Calculations on the reaction O-Mn(EtCp)* + H2O → O-Mn(OH)* + EtCpH (co-reactant's ligand exchange; following O-H* + Mn(EtCp)2 → O-Mn(EtCp)* + EtCpH; the grafted Mn is bonded to one O and one OH of the surface) on alpha-cristobalite SiO2 (101) surface, single silanol coverage 4.9 /nm² (1.63 nm² surface cell) with rev-vdW-DF2//r2SCAN+rVV10 (remark: not checked against measurements) yield an E_ads before reaction (negative = bound) of -0.64 eV, a reaction energy after desorption of the gaseous product, relative to the separated reactants of 0.06 eV, a reaction energy from separated reactants to adsorbed products, before desorption of -0.62 eV and an E_des of the gaseous product of 0.68 eV.